Calculated properties

1. MgZn5Te6 (No. 156), substitutional antimony impurity at the tellurium site (Sb_Te) (site 5 of 6), substitution level 1/18: HSE06 (remark: doubtful: it includes the strain energy of another functional's geometry) substitution energy E_sub 1.97 eV
2. TiTa2B4 (No. 71), substitutional niobium impurity at the tantalum site (Nb_Ta), substitution level 1/10: r²SCAN+SOC electronic DOS in a window of about ±0.4 eV centered on the Fermi energy 0.182 states/eV per atom